Relaxed structures from a DFT study of SiCl4 adsorbed on Si-terminated NbSi2(10-12) precovered with 3.3 N(CH3)2 per nm²

They can include metastable forms and reference structures, such as a clean host or a free molecule. Learned potentials proposed many of the starting structures, and made any amorphous part.

A slab (C10Cl4H30N5Nb27Si61), relaxed in rev-vdW-DF2 with the first 45 atoms held:
137
Lattice="14.3393 0 0 -4.658 10.7008 0 0 0 30" pbc="T T F"
Si 10.837 1.617 6
Si 6.56 2.243 6.037
Si -0.275 5.184 6
Si 9.787 5.81 6.037
Si 2.952 8.751 6
Si -1.325 9.377 6.037
Si 13.782 0.504 6.487
Si 2.67 4.071 6.487
Si 5.897 7.638 6.487
Nb 8.364 0.541 6.881
Si 4.105 1.081 6.863
Nb 11.592 4.108 6.881
Si 7.332 4.648 6.863
Nb 0.479 7.674 6.881
Si 10.559 8.215 6.863
Nb 0.284 2.986 7.313
Nb 3.511 6.553 7.313
Nb 6.738 10.12 7.313
Nb 1.702 0.082 7.744
Nb 4.929 3.648 7.744
Nb 8.156 7.215 7.744
Si 9.119 3.031 7.763
Si -1.993 6.598 7.763
Si 1.234 10.165 7.763
Si 12.238 1.901 8.138
Si 1.126 5.468 8.138
Si 4.353 9.035 8.138
Si 6.803 2.023 8.588
Si 2.526 2.649 8.626
Si 10.03 5.59 8.588
Si 5.753 6.216 8.626
Si -1.082 9.157 8.588
Si 8.981 9.783 8.626
Si 9.748 0.911 9.076
Si -1.364 4.478 9.076
Si 1.863 8.045 9.076
Nb 4.331 0.947 9.47
Si 0.071 1.487 9.451
Nb 7.558 4.514 9.47
Si 3.298 5.054 9.451
Nb 10.785 8.081 9.47
Si 6.525 8.621 9.451
Nb 10.589 3.393 9.901
Nb -0.523 6.96 9.901
Nb 2.704 10.526 9.901
Nb 12 0.498 10.299
Si 5.099 3.442 10.303
Nb 0.889 4.064 10.298
Si 8.315 6.985 10.296
Nb 4.117 7.627 10.301
Si -2.793 10.575 10.306
Si 8.22 2.285 10.711
Si 11.451 5.85 10.718
Si 0.338 9.418 10.716
Si 12.831 3.047 11.13
Si 1.712 6.616 11.139
Si 4.949 10.181 11.148
Si 5.961 6.008 11.214
Si 2.714 2.467 11.287
Si 9.155 9.583 11.272
Si 5.729 1.316 11.741
Si 8.938 4.893 11.732
Si -2.168 8.455 11.757
Nb 0.33 1.399 11.991
Nb 3.559 4.966 11.985
Nb 6.779 8.501 12.019
Si 10.421 1.888 12.182
Si -0.692 5.458 12.18
Si 2.535 9.023 12.179
Nb 3.343 0.211 12.362
Nb 6.576 3.786 12.369
Nb 9.788 7.33 12.356
Si 12.251 0.271 12.92
Nb 7.967 0.811 12.9
Si 1.146 3.852 12.925
Nb 11.185 4.39 12.898
Si 4.375 7.385 12.923
Nb 0.078 7.956 12.899
Si 7.353 6.217 13.185
Si 4.165 2.726 13.29
Si -3.79 9.879 13.286
Si 12.966 2.668 13.509
Si 1.879 6.244 13.52
Si 5.056 9.752 13.527
Si 8.816 3.189 13.572
Si -2.298 6.757 13.588
Si 0.92 10.344 13.6
N 6.772 0.247 14.882
N 9.918 3.862 14.883
N -1.138 7.407 14.878
N 3.84 2.888 15.009
H 9.766 7.723 15.045
N 10.017 9.807 14.966
H 4.772 4.77 15.119
H -0.45 5.402 15.144
H 8.954 5.733 15.146
H 2.731 8.911 15.117
H 2.856 1.047 15.234
H 10.697 1.898 15.172
H 6.147 2.247 15.245
H -1.88 9.375 15.193
H 0.517 1.179 15.265
H 8.324 8.655 15.537
C 9.432 8.632 15.575
C 4.154 4.103 15.737
C 9.452 4.961 15.745
C -0.639 6.307 15.736
C 2.587 9.819 15.718
C 0.1 0.294 15.762
C 6.517 1.378 15.794
C 3.079 1.959 15.81
C 10.459 2.797 15.756
C -1.463 8.541 15.763
H 13.353 0.473 15.905
H 3.232 4.654 16.022
H 2.119 2.411 16.131
H 0.301 6.62 16.221
H 3.543 10.097 16.189
H 7.464 1.648 16.292
H 11.377 3.156 16.252
H 10.314 5.414 16.266
H -0.539 8.88 16.263
H 9.716 2.528 16.532
H 8.733 4.589 16.5
H -1.385 6.068 16.518
Cl 5.873 7.174 16.46
H -2.19 8.236 16.54
H 1.848 9.601 16.514
H 5.785 1.095 16.573
H 9.743 8.539 16.636
H 3.63 1.671 16.728
H 4.708 3.869 16.669
H 0.561 0.193 16.766
Cl 6.205 10.327 17.483
Si 5.87 8.403 18.075
Cl 4.063 8.304 19.017
Cl 7.345 7.841 19.366

A slab (C10Cl4H30N5Nb27Si61), relaxed in rev-vdW-DF2 with the first 45 atoms held:
137
Lattice="14.3393 0 0 -4.658 10.7008 0 0 0 30" pbc="T T F"
Si 10.837 1.617 6
Si 6.56 2.243 6.037
Si -0.275 5.184 6
Si 9.787 5.81 6.037
Si 2.952 8.751 6
Si -1.325 9.377 6.037
Si 13.782 0.504 6.487
Si 2.67 4.071 6.487
Si 5.897 7.638 6.487
Nb 8.364 0.541 6.881
Si 4.105 1.081 6.863
Nb 11.592 4.108 6.881
Si 7.332 4.648 6.863
Nb 0.479 7.674 6.881
Si 10.559 8.215 6.863
Nb 0.284 2.986 7.313
Nb 3.511 6.553 7.313
Nb 6.738 10.12 7.313
Nb 1.702 0.082 7.744
Nb 4.929 3.648 7.744
Nb 8.156 7.215 7.744
Si 9.119 3.031 7.763
Si -1.993 6.598 7.763
Si 1.234 10.165 7.763
Si 12.238 1.901 8.138
Si 1.126 5.468 8.138
Si 4.353 9.035 8.138
Si 6.803 2.023 8.588
Si 2.526 2.649 8.626
Si 10.03 5.59 8.588
Si 5.753 6.216 8.626
Si -1.082 9.157 8.588
Si 8.981 9.783 8.626
Si 9.748 0.911 9.076
Si -1.364 4.478 9.076
Si 1.863 8.045 9.076
Nb 4.331 0.947 9.47
Si 0.071 1.487 9.451
Nb 7.558 4.514 9.47
Si 3.298 5.054 9.451
Nb 10.785 8.081 9.47
Si 6.525 8.621 9.451
Nb 10.589 3.393 9.901
Nb -0.523 6.96 9.901
Nb 2.704 10.526 9.901
Nb 12.005 0.505 10.303
Si 5.08 3.42 10.296
Nb 0.889 4.064 10.309
Si 8.322 7.011 10.311
Nb 4.117 7.631 10.298
Si -2.8 10.556 10.306
Si 8.228 2.287 10.714
Si 11.446 5.851 10.73
Si 0.332 9.424 10.715
Si 1.721 6.615 11.144
Si 4.937 10.182 11.136
Si 2.711 2.444 11.225
Si 12.833 3.064 11.203
Si 9.178 9.579 11.215
Si 5.933 6.036 11.294
Si 5.714 1.324 11.716
Si 8.979 4.888 11.75
Si -2.168 8.462 11.726
Nb 0.316 1.376 12.013
Nb 3.553 4.947 12.017
Nb 6.782 8.541 11.984
Si 10.402 1.888 12.189
Si -0.698 5.456 12.205
Si 2.533 9.027 12.192
Nb 3.329 0.228 12.387
Nb 6.555 3.775 12.353
Nb 9.805 7.362 12.381
Si 12.239 0.321 12.899
Nb 7.951 0.834 12.887
Si 1.116 3.814 12.944
Nb 11.22 4.355 12.913
Si 4.369 7.435 12.924
Nb 0.076 7.974 12.89
Si 4.153 2.669 13.156
Si -3.754 9.782 13.163
Si 7.383 6.308 13.284
Si 1.823 6.205 13.522
Si 5.137 9.863 13.523
Si 8.791 3.232 13.579
Si -2.29 6.768 13.603
Si 0.925 10.342 13.578
Si 12.98 2.554 13.827
N 6.698 0.326 14.872
N 9.923 3.808 14.907
N -1.182 7.561 14.859
N 6.953 6.402 14.983
H -2.072 9.492 15.038
H 5.782 2.227 15.119
H 5.991 4.532 15.091
H 10.455 1.757 15.203
H 9.402 5.85 15.189
H 7.883 8.275 15.233
H 2.82 9.065 15.181
H 13.726 0.096 15.293
H -0.32 5.662 15.257
N 13.383 2.166 15.497
C 6.239 1.436 15.726
C 6.1 5.46 15.675
C -1.644 8.704 15.669
C 10.215 2.652 15.79
C 9.654 4.965 15.78
H 5.081 5.873 15.828
C -0.599 6.575 15.794
C 7.197 7.599 15.765
C 2.574 9.966 15.758
C -0.365 0.929 15.967
H 0.741 0.988 16.034
H 6.254 8.154 15.964
H -1.45 4.092 16.151
H -0.783 9.131 16.212
H 7.098 1.863 16.272
H 0.305 6.999 16.263
H 3.487 10.33 16.258
H 9.335 2.435 16.427
H 11.064 2.887 16.444
Cl 3.068 3.613 16.398
H 10.563 5.182 16.368
H -2.408 8.381 16.404
H 5.495 1.075 16.462
C -0.833 3.24 16.462
H 8.828 4.747 16.483
H 1.824 9.7 16.528
H 0.212 3.595 16.567
H -1.328 6.323 16.588
H 6.513 5.204 16.672
H 7.644 7.336 16.745
H 13.584 0.684 16.974
H -1.171 2.907 17.463
Cl 2.963 0.833 18.226
Si 3.242 2.854 18.272
Cl 5.109 3.251 18.996
Cl 1.847 3.692 19.501

A slab (C10Cl4H30N5Nb27Si61), relaxed in rev-vdW-DF2 with the first 45 atoms held:
137
Lattice="14.3393 0 0 -4.658 10.7008 0 0 0 30" pbc="T T F"
Si 10.837 1.617 6
Si 6.56 2.243 6.037
Si -0.275 5.184 6
Si 9.787 5.81 6.037
Si 2.952 8.751 6
Si -1.325 9.377 6.037
Si 13.782 0.504 6.487
Si 2.67 4.071 6.487
Si 5.897 7.638 6.487
Nb 8.364 0.541 6.881
Si 4.105 1.081 6.863
Nb 11.592 4.108 6.881
Si 7.332 4.648 6.863
Nb 0.479 7.674 6.881
Si 10.559 8.215 6.863
Nb 0.284 2.986 7.313
Nb 3.511 6.553 7.313
Nb 6.738 10.12 7.313
Nb 1.702 0.082 7.744
Nb 4.929 3.648 7.744
Nb 8.156 7.215 7.744
Si 9.119 3.031 7.763
Si -1.993 6.598 7.763
Si 1.234 10.165 7.763
Si 12.238 1.901 8.138
Si 1.126 5.468 8.138
Si 4.353 9.035 8.138
Si 6.803 2.023 8.588
Si 2.526 2.649 8.626
Si 10.03 5.59 8.588
Si 5.753 6.216 8.626
Si -1.082 9.157 8.588
Si 8.981 9.783 8.626
Si 9.748 0.911 9.076
Si -1.364 4.478 9.076
Si 1.863 8.045 9.076
Nb 4.331 0.947 9.47
Si 0.071 1.487 9.451
Nb 7.558 4.514 9.47
Si 3.298 5.054 9.451
Nb 10.785 8.081 9.47
Si 6.525 8.621 9.451
Nb 10.589 3.393 9.901
Nb -0.523 6.96 9.901
Nb 2.704 10.526 9.901
Nb 12 0.497 10.299
Si 5.099 3.442 10.303
Nb 0.889 4.064 10.298
Si 8.315 6.984 10.296
Nb 4.117 7.627 10.301
Si -2.794 10.575 10.306
Si 8.22 2.285 10.711
Si 11.451 5.85 10.718
Si 0.338 9.418 10.716
Si 12.831 3.047 11.13
Si 1.712 6.616 11.139
Si 4.949 10.181 11.148
Si 5.961 6.008 11.213
Si 2.714 2.466 11.287
Si 9.155 9.583 11.272
Si 5.729 1.315 11.741
Si 8.938 4.892 11.732
Si -2.168 8.454 11.757
Nb 0.33 1.398 11.991
Nb 3.56 4.966 11.986
Nb 6.779 8.5 12.019
Si 10.42 1.887 12.182
Si -0.692 5.458 12.18
Si 2.536 9.022 12.179
Nb 3.343 0.211 12.362
Nb 6.576 3.786 12.37
Nb 9.788 7.329 12.356
Si 12.251 0.27 12.92
Nb 7.967 0.81 12.899
Si 1.146 3.851 12.925
Nb 11.185 4.39 12.898
Si 4.375 7.384 12.923
Nb 0.078 7.956 12.899
Si 7.354 6.217 13.184
Si 4.164 2.726 13.29
Si -3.79 9.879 13.285
Si 12.966 2.666 13.509
Si 1.878 6.243 13.52
Si 5.055 9.751 13.528
Si 8.816 3.189 13.572
Si -2.297 6.756 13.588
Si 0.92 10.344 13.6
N 6.771 0.247 14.882
N 9.918 3.861 14.883
N -1.137 7.406 14.878
N 3.836 2.881 15.008
H 9.772 7.72 15.045
N 10.018 9.806 14.966
H 4.761 4.765 15.125
H -0.45 5.4 15.144
H 8.953 5.731 15.147
H 2.731 8.911 15.117
H 2.851 1.039 15.223
H 10.698 1.897 15.172
H 6.146 2.247 15.244
H -1.88 9.373 15.193
H 0.51 1.178 15.266
H 8.328 8.649 15.534
C 9.435 8.629 15.575
C 4.146 4.094 15.74
C 9.451 4.959 15.746
C -0.638 6.306 15.736
C 2.586 9.82 15.719
C 0.094 0.292 15.762
C 6.517 1.379 15.793
C 3.075 1.947 15.805
C 10.459 2.795 15.757
C -1.461 8.54 15.763
H 13.346 0.468 15.901
H 3.221 4.641 16.027
H 2.117 2.398 16.131
H 0.302 6.619 16.22
H 3.542 10.097 16.19
H 7.464 1.649 16.291
H 11.377 3.154 16.252
H 10.312 5.412 16.268
H -0.537 8.879 16.262
Cl 5.913 7.141 16.448
H 9.716 2.526 16.532
H 8.731 4.587 16.5
H -1.384 6.067 16.518
H -2.187 8.235 16.542
H 1.847 9.601 16.514
H 5.785 1.096 16.573
H 9.745 8.536 16.636
H 3.628 1.653 16.72
H 4.699 3.859 16.672
H 0.552 0.191 16.767
Cl 6.211 10.297 17.473
Si 5.895 8.37 18.063
Cl 4.088 8.25 19.005
Cl 7.377 7.823 19.353

A slab (C10Cl4H30N5Nb27Si61), relaxed in rev-vdW-DF2 with the first 45 atoms held:
137
Lattice="14.3393 0 0 -4.658 10.7008 0 0 0 30" pbc="T T F"
Si 10.837 1.617 6
Si 6.56 2.243 6.037
Si -0.275 5.184 6
Si 9.787 5.81 6.037
Si 2.952 8.751 6
Si -1.325 9.377 6.037
Si 13.782 0.504 6.487
Si 2.67 4.071 6.487
Si 5.897 7.638 6.487
Nb 8.364 0.541 6.881
Si 4.105 1.081 6.863
Nb 11.592 4.108 6.881
Si 7.332 4.648 6.863
Nb 0.479 7.674 6.881
Si 10.559 8.215 6.863
Nb 0.284 2.986 7.313
Nb 3.511 6.553 7.313
Nb 6.738 10.12 7.313
Nb 1.702 0.082 7.744
Nb 4.929 3.648 7.744
Nb 8.156 7.215 7.744
Si 9.119 3.031 7.763
Si -1.993 6.598 7.763
Si 1.234 10.165 7.763
Si 12.238 1.901 8.138
Si 1.126 5.468 8.138
Si 4.353 9.035 8.138
Si 6.803 2.023 8.588
Si 2.526 2.649 8.626
Si 10.03 5.59 8.588
Si 5.753 6.216 8.626
Si -1.082 9.157 8.588
Si 8.981 9.783 8.626
Si 9.748 0.911 9.076
Si -1.364 4.478 9.076
Si 1.863 8.045 9.076
Nb 4.331 0.947 9.47
Si 0.071 1.487 9.451
Nb 7.558 4.514 9.47
Si 3.298 5.054 9.451
Nb 10.785 8.081 9.47
Si 6.525 8.621 9.451
Nb 10.589 3.393 9.901
Nb -0.523 6.96 9.901
Nb 2.704 10.526 9.901
Nb 12.004 0.505 10.302
Si 5.079 3.42 10.298
Nb 0.889 4.064 10.309
Si 8.322 7.012 10.31
Nb 4.117 7.631 10.299
Si -2.8 10.557 10.306
Si 8.227 2.286 10.715
Si 11.447 5.851 10.729
Si 0.332 9.424 10.715
Si 1.721 6.616 11.146
Si 4.936 10.183 11.137
Si 2.715 2.445 11.226
Si 12.834 3.064 11.202
Si 9.177 9.579 11.211
Si 5.933 6.035 11.292
Si 5.708 1.329 11.723
Si -2.166 8.463 11.725
Si 8.98 4.889 11.752
Nb 0.317 1.376 12.012
Nb 3.554 4.948 12.016
Nb 6.781 8.543 11.983
Si 10.403 1.886 12.187
Si -0.696 5.454 12.204
Si 2.534 9.025 12.192
Nb 3.328 0.229 12.388
Nb 6.556 3.776 12.353
Nb 9.808 7.363 12.377
Si 12.239 0.314 12.897
Nb 7.949 0.834 12.889
Si 1.122 3.81 12.947
Nb 11.221 4.353 12.911
Si 4.369 7.428 12.927
Nb 0.076 7.973 12.89
Si 4.14 2.673 13.171
Si -3.756 9.783 13.159
Si 7.397 6.316 13.266
Si 1.814 6.194 13.523
Si 5.127 9.854 13.522
Si 8.797 3.229 13.577
Si -2.289 6.767 13.598
Si 0.925 10.339 13.576
Si 12.968 2.538 13.823
N 6.691 0.322 14.876
N 9.927 3.805 14.908
N -1.19 7.562 14.857
N 6.972 6.358 14.966
H -2.085 9.491 15.029
H 5.767 2.216 15.124
H 6.221 4.396 15.067
H 10.451 1.751 15.201
H 9.413 5.848 15.197
H 2.815 9.061 15.176
H 13.735 0.086 15.285
H -0.318 5.669 15.262
H 7.778 8.28 15.257
N 13.38 2.154 15.49
C 6.162 5.352 15.615
H 5.093 5.645 15.643
C 6.226 1.428 15.732
C -1.662 8.704 15.664
C 10.22 2.648 15.79
C 9.67 4.963 15.783
C -0.611 6.58 15.797
C 7.12 7.56 15.765
C 2.567 9.959 15.758
H 6.141 8.058 15.941
C -0.389 0.913 15.976
H 0.714 0.976 16.094
H -1.423 4.092 16.13
H -0.806 9.132 16.216
H 7.083 1.859 16.279
H 0.283 7.011 16.277
H 3.478 10.321 16.264
H 9.344 2.436 16.433
H 11.075 2.879 16.437
C -0.81 3.237 16.441
H 10.586 5.177 16.361
H -2.431 8.379 16.391
H 5.479 1.069 16.466
H 0.241 3.576 16.524
H 8.852 4.746 16.496
H 1.815 9.688 16.524
Cl 3.129 3.548 16.579
H -1.347 6.321 16.583
H 6.503 5.178 16.655
H 7.554 7.314 16.754
H 13.517 0.66 16.963
Cl 3.04 6.772 17.434
H -1.136 2.919 17.451
Si 3.081 4.856 18.136
Cl 1.416 4.538 19.271
Cl 4.743 4.6 19.292

A slab (C10Cl4H30N5Nb27Si61), relaxed in rev-vdW-DF2 with the first 45 atoms held:
137
Lattice="14.3393 0 0 -4.658 10.7008 0 0 0 30" pbc="T T F"
Si 10.837 1.617 6
Si 6.56 2.243 6.037
Si -0.275 5.184 6
Si 9.787 5.81 6.037
Si 2.952 8.751 6
Si -1.325 9.377 6.037
Si 13.782 0.504 6.487
Si 2.67 4.071 6.487
Si 5.897 7.638 6.487
Nb 8.364 0.541 6.881
Si 4.105 1.081 6.863
Nb 11.592 4.108 6.881
Si 7.332 4.648 6.863
Nb 0.479 7.674 6.881
Si 10.559 8.215 6.863
Nb 0.284 2.986 7.313
Nb 3.511 6.553 7.313
Nb 6.738 10.12 7.313
Nb 1.702 0.082 7.744
Nb 4.929 3.648 7.744
Nb 8.156 7.215 7.744
Si 9.119 3.031 7.763
Si -1.993 6.598 7.763
Si 1.234 10.165 7.763
Si 12.238 1.901 8.138
Si 1.126 5.468 8.138
Si 4.353 9.035 8.138
Si 6.803 2.023 8.588
Si 2.526 2.649 8.626
Si 10.03 5.59 8.588
Si 5.753 6.216 8.626
Si -1.082 9.157 8.588
Si 8.981 9.783 8.626
Si 9.748 0.911 9.076
Si -1.364 4.478 9.076
Si 1.863 8.045 9.076
Nb 4.331 0.947 9.47
Si 0.071 1.487 9.451
Nb 7.558 4.514 9.47
Si 3.298 5.054 9.451
Nb 10.785 8.081 9.47
Si 6.525 8.621 9.451
Nb 10.589 3.393 9.901
Nb -0.523 6.96 9.901
Nb 2.704 10.526 9.901
Si 5.089 3.437 10.304
Nb 0.887 4.062 10.306
Si 8.319 6.984 10.296
Nb 4.112 7.632 10.304
Si -2.809 10.563 10.311
Nb 12.001 0.519 10.361
Si 8.201 2.292 10.714
Si 11.445 5.851 10.719
Si 0.34 9.418 10.717
Si 1.709 6.611 11.139
Si 12.844 3.07 11.152
Si 5.953 6.007 11.193
Si 9.173 9.575 11.225
Si 4.966 10.206 11.183
Si 2.724 2.463 11.276
Si 5.722 1.318 11.744
Si 8.942 4.895 11.738
Si -2.136 8.424 11.699
Nb 0.348 1.391 11.979
Nb 3.561 4.97 11.987
Nb 6.788 8.508 12.021
Si 10.345 1.902 12.119
Si -0.702 5.44 12.201
Si 2.527 9.024 12.18
Nb 3.329 0.201 12.366
Nb 6.56 3.792 12.372
Nb 9.788 7.338 12.363
Nb 7.958 0.81 12.908
Si 1.145 3.814 12.939
Nb 11.178 4.36 12.869
Si 4.359 7.377 12.929
Nb 0.075 7.958 12.902
Si 7.333 6.206 13.156
Si -3.796 9.838 13.245
Si 4.137 2.724 13.299
Si 7.954 10.576 13.28
Si 12.574 2.22 13.406
Si 1.862 6.229 13.513
Si 5.018 9.703 13.549
Si 8.794 3.206 13.573
Si -2.326 6.739 13.577
Si 0.9 10.353 13.6
N 9.245 10.065 14.745
N 6.745 0.271 14.881
N 9.907 3.877 14.877
N -1.19 7.433 14.863
H 8.518 8.083 14.887
N 3.776 2.866 15.013
H 9.098 5.83 15.05
H 0.236 1.345 15.104
H 4.659 4.768 15.141
H 2.678 8.931 15.139
H -2.058 9.354 15.087
H 2.817 1.011 15.21
H 6.131 2.279 15.222
H -0.434 5.465 15.19
H 10.562 1.884 15.265
C 8.851 8.896 15.548
C -0.112 0.469 15.667
C 4.045 4.086 15.745
C 9.486 5.03 15.691
C -1.62 8.561 15.707
C 2.541 9.847 15.73
C 6.484 1.41 15.781
C 3.012 1.923 15.795
C 10.391 2.828 15.801
C -0.668 6.375 15.76
H 3.104 4.615 16.01
H 2.038 2.359 16.094
H 10.355 5.422 16.248
H 9.696 8.544 16.164
H -0.745 8.986 16.232
H 8.01 9.166 16.21
H 3.498 10.115 16.207
H 13.336 0.747 16.257
H 7.425 1.675 16.294
H 11.337 3.151 16.268
H 0.251 6.733 16.255
H 0.685 0.153 16.361
H 8.699 4.739 16.414
Cl 6.121 6.845 16.423
H 5.735 1.137 16.549
H -1.42 6.124 16.533
H -2.358 8.229 16.463
H 1.792 9.645 16.521
H 9.642 2.647 16.597
H 3.549 1.642 16.725
H 4.583 3.866 16.691
Cl 3.213 7.219 18
Si 5.224 7.551 18.104
Cl 5.576 9.559 18.273
Cl 5.975 6.607 19.749

A slab (C10Cl4H30N5Nb27Si61), relaxed in rev-vdW-DF2 with the first 45 atoms held:
137
Lattice="14.3393 0 0 -4.658 10.7008 0 0 0 30" pbc="T T F"
Si 10.837 1.617 6
Si 6.56 2.243 6.037
Si -0.275 5.184 6
Si 9.787 5.81 6.037
Si 2.952 8.751 6
Si -1.325 9.377 6.037
Si 13.782 0.504 6.487
Si 2.67 4.071 6.487
Si 5.897 7.638 6.487
Nb 8.364 0.541 6.881
Si 4.105 1.081 6.863
Nb 11.592 4.108 6.881
Si 7.332 4.648 6.863
Nb 0.479 7.674 6.881
Si 10.559 8.215 6.863
Nb 0.284 2.986 7.313
Nb 3.511 6.553 7.313
Nb 6.738 10.12 7.313
Nb 1.702 0.082 7.744
Nb 4.929 3.648 7.744
Nb 8.156 7.215 7.744
Si 9.119 3.031 7.763
Si -1.993 6.598 7.763
Si 1.234 10.165 7.763
Si 12.238 1.901 8.138
Si 1.126 5.468 8.138
Si 4.353 9.035 8.138
Si 6.803 2.023 8.588
Si 2.526 2.649 8.626
Si 10.03 5.59 8.588
Si 5.754 6.216 8.626
Si -1.082 9.157 8.588
Si 8.981 9.783 8.626
Si 9.748 0.911 9.076
Si -1.364 4.478 9.076
Si 1.863 8.045 9.076
Nb 4.331 0.947 9.47
Si 0.071 1.487 9.451
Nb 7.558 4.514 9.47
Si 3.298 5.054 9.451
Nb 10.785 8.081 9.47
Si 6.526 8.621 9.451
Nb 10.59 3.393 9.901
Nb -0.523 6.96 9.901
Nb 2.704 10.526 9.901
Nb 12.004 0.505 10.301
Si 5.079 3.42 10.298
Nb 0.889 4.064 10.309
Si 8.323 7.012 10.31
Nb 4.117 7.631 10.299
Si -2.8 10.557 10.306
Si 8.227 2.286 10.714
Si 11.446 5.851 10.729
Si 0.332 9.424 10.716
Si 1.721 6.617 11.145
Si 4.936 10.182 11.136
Si 2.715 2.445 11.226
Si 12.835 3.064 11.202
Si 9.178 9.579 11.212
Si 5.933 6.034 11.292
Si 5.708 1.329 11.723
Si -2.166 8.463 11.725
Si 8.98 4.889 11.753
Nb 0.317 1.376 12.011
Nb 3.554 4.948 12.016
Nb 6.781 8.543 11.983
Si 10.402 1.886 12.186
Si -0.696 5.454 12.203
Si 2.533 9.025 12.192
Nb 3.328 0.229 12.388
Nb 6.556 3.775 12.353
Nb 9.808 7.363 12.378
Si 12.237 0.312 12.895
Nb 7.949 0.835 12.889
Si 1.121 3.808 12.947
Nb 11.221 4.353 12.911
Si 4.369 7.428 12.927
Nb 0.076 7.972 12.89
Si 4.139 2.674 13.172
Si -3.755 9.783 13.16
Si 7.396 6.318 13.264
Si 1.812 6.192 13.522
Si 5.127 9.855 13.522
Si 8.799 3.229 13.576
Si -2.288 6.765 13.597
Si 0.925 10.338 13.576
Si 12.962 2.53 13.824
N 6.689 0.323 14.876
N 9.926 3.809 14.907
N -1.188 7.556 14.858
N 6.965 6.344 14.963
H -2.082 9.485 15.033
H 5.756 2.212 15.126
H 6.274 4.361 15.06
H 10.448 1.755 15.207
H 9.411 5.853 15.192
H 2.817 9.064 15.172
H 13.692 0.062 15.275
H -0.32 5.66 15.259
H 7.732 8.279 15.268
N 13.372 2.135 15.489
C 6.171 5.317 15.601
H 5.094 5.575 15.605
C 6.221 1.426 15.733
C -1.658 8.696 15.667
C 10.219 2.655 15.792
C 9.671 4.97 15.78
C -0.611 6.57 15.796
C 7.081 7.546 15.768
C 2.566 9.96 15.756
H 6.092 8.026 15.935
C 13.913 0.881 15.974
H 0.675 0.923 16.107
H -1.397 4.079 16.136
H -0.802 9.123 16.219
H 7.077 1.862 16.277
H 0.283 6.998 16.278
H 3.477 10.323 16.264
H 9.344 2.446 16.437
H 11.076 2.887 16.437
C -0.801 3.211 16.445
H 10.589 5.186 16.354
H -2.427 8.371 16.395
H 5.478 1.064 16.469
H 0.256 3.53 16.531
H 8.856 4.754 16.497
H 1.814 9.686 16.521
Cl 3.117 3.579 16.604
H 6.497 5.158 16.649
H -1.349 6.31 16.581
H 7.51 7.304 16.76
H 13.461 0.628 16.953
Cl 3.08 6.829 17.355
H -1.135 2.896 17.453
Si 3.061 4.937 18.117
Cl 1.359 4.694 19.216
Cl 4.688 4.684 19.322
